| crystal | symmetry | theory | result |
|---|---|---|---|
| PuCs2Se3 | C2/c | r2SCAN+rVV10 | mean Bader atomic volume of cesium 41.8 Å³; mean Bader atomic volume of plutonium 22.6 Å³; mean Bader atomic volume of selenium 44.6 Å³ |
| MnO2 | P42/m | r2SCAN+U | mean Bader atomic volume of manganese 6.7 Å³; mean Bader atomic volume of oxygen 12.9 Å³ |
| ordered PtGa0.75Al0.25 | R3 | r2SCAN | mean Bader atomic volume of platinum 20.0 Å³; mean Bader atomic volume of gallium 10.9 Å³; mean Bader atomic volume of aluminum 5.2 Å³ |
| RuY3La | P-1 | r2SCAN | mean Bader atomic volume of lanthanum 34.6 Å³; mean Bader atomic volume of yttrium 27.9 Å³; mean Bader atomic volume of ruthenium 35.4 Å³ |
| Ca8Sb5As | I-4 | r2SCAN+rVV10 | mean Bader atomic volume of calcium 15.2 Å³; mean Bader atomic volume of antimony 48.7 Å³; mean Bader atomic volume of arsenic 42.5 Å³ |
| VPt9Sn2 | P4/mmm | r2SCAN | mean Bader atomic volume of vanadium 9.2 Å³; mean Bader atomic volume of platinum 17.1 Å³; mean Bader atomic volume of tin 13.6 Å³ |
| ZnPdYLa | Amm2 | r2SCAN | mean Bader atomic volume of lanthanum 24.8 Å³; mean Bader atomic volume of yttrium 18.6 Å³; mean Bader atomic volume of palladium 30.3 Å³; mean Bader atomic volume of zinc 25.5 Å³ |
| In2Cu4Sr | I4/mcm | r2SCAN | mean Bader atomic volume of strontium 19.9 Å³; mean Bader atomic volume of copper 15.9 Å³; mean Bader atomic volume of indium 23.2 Å³ |